With r2SCAN+D3(BJ)-ATM, we obtain for Cs₈SeCl₅Br₂ in C2/m, No. 12 (two dopants in close proximity) a calculated maximum bandgap in the neighbourhood of the Fermi energy of 2.818 eV and a calculated energy separation between the highest filled and lowest empty states of 0.560 eV.
With DFT-LDA, we obtain for a (010) slab of Sr₂N₂Cl in C2/c, No. 15 (6.1 Å slab) a calculated Eg of 0.00 eV.
Calculations on a (100) slab of ordered CuIn₀.₅Al₀.₅SSe in C2, No. 5 (11.0 Å slab) with HSE06 hybrid DFT yield a VBM depth below vacuum of 5.45 eV.
With DFT (PBEsol), we obtain for a (001) slab of IrAsTe in P2₁/c, No. 14 (15.5 Å slab) a CBM depth below vacuum of 4.61 eV.
Calculations on a ruthenium-on-hafnium substitution in HfGeO₄ in I4₁/a, No. 88 (on 1 of 4 sublattice sites) with r2SCAN meta-GGA yield a net spin magnetisation per cell of 2 Bohr magnetons.
Calculations on FrCoBr₃ in P6₃/mmc, No. 194 with HSE06 hybrid DFT yield a calculated maximum bandgap in the neighbourhood of the Fermi energy of 2.679 eV, a calculated energy separation between the highest filled and lowest empty states of 2.679 eV and a max. atomic spin moment ms of 2.654 Bohr magnetons.
Calculations on Zr₂AuAg in P4mm, No. 99 with r2SCAN meta-GGA yield a ΔEf of -0.38 eV/atom.
With DFT (PBEsol), we obtain for vacancy-ordered double perovskite Rb₂SnBr₆ a V/N of 33.3 Å³ per atom.
Calculations on Gd substituting for La in LaYIrZn in F-43m (1 in 8) with DFT (PBEsol) yield a substitution energy of -0.39 eV.
With HSE06 hybrid DFT, we obtain for a (001) film of Pt3AgCu8 (about 13 Å thick ({111} on the underlying cubic axes), with Ni for the outermost Cu) (remark: doubtful) a max. atomic spin moment ms of 1.002 Bohr magnetons.
With DFT (PBEsol), we obtain for a neutral niobium monovacancy in K₂NbSnO₆ in Fm3̄m, No. 225 (40 atoms per supercell) a density of electronic states g(E) within roughly 0.4 eV on either side of the Fermi level of 0.833 states/eV per atom.
Calculations on neutral silicon on the tin site (next to 4 Sn) in ordered Si₀.₅Sn₀.₅ in P2/m, No. 10 (24 atoms per supercell) with HSE06 hybrid DFT yield a density of electronic states g(E) within roughly 0.4 eV on either side of the Fermi level of 0.066 states/eV per atom.